Within r²SCAN, S8Ti5 in P-3m1 is found to have a maximum on-site magnetic moment of 0.41 Bohr magnetons, a volume magnetization μ_0M of 0.07 T, an absolute DOS spin polarization at E_F of 49 % and a lowest energy among non-FM spin configurations, referenced to FM of 8 meV per magnetic atom. Ba2PbGeO6 in Fm-3m (no spin) was studied in PBE, where its bulk modulus K equals 114 GPa. Within r²SCAN, Al2CaCu in Cmcm is found to have a ΔE_f of -0.36 eV per atom. trimanganese silicide (Mn3Si) in P63/mmc was studied in PBE, where its ΔE_f equals -0.23 eV per atom. In the lab, Mn3Si (Fm-3m) shows a formation enthalpy of -0.278 eV/atom (298 K). F6Fe2Li in C2 was studied in r²SCAN+U, where its maximum on-site magnetic moment equals 4.07 Bohr magnetons, its volume magnetization μ_0M equals 0.12 T and its lowest energy among non-FM spin configurations, referenced to FM equals -46 meV per magnetic atom. BeIn2Cl4 in P21 was studied in PBE, where its ΔE_f equals -1.15 eV per atom. Within r²SCAN+rVV10, Cr2IO7 in P1 (remark: the magnetic order is undecided) is found to have a maximum on-site magnetic moment of 2.25 Bohr magnetons, a volume magnetization μ_0M of 0.24 T and a lowest energy among non-FM spin configurations, referenced to FM of 0.0 meV per magnetic atom. Within PBEsol+DMFT at 600 K with a fixed double counting, Lu6VSb2 in P-62m (double counting: fixed, kelvin: 600) is found to have a magnetic-ion character at the poorer band edge in DMFT, set to 0 if gapless or if a wide band determines the gap of 0.0 %.